DFT (PBEsol) run on Cs2NaVO4 (P21/m), neutral Cs-on-Na antisite, 32-atom cell, from the pure elements finished: formation energy = 0.7 eV